First-principles data

TaPt2S4Se2 in P-3m1 (on the lattice of TaSn2S4Se2) was studied in optB88-vdW, where its electronic density of states near the Fermi level (within about 0.2 eV) equals 0.305 states/eV per atom.